Si: silicon with 1 As and 2 Ga added, and 1 Si removed, structure aebfbc / PBEsol / energy from the start -0.38 eV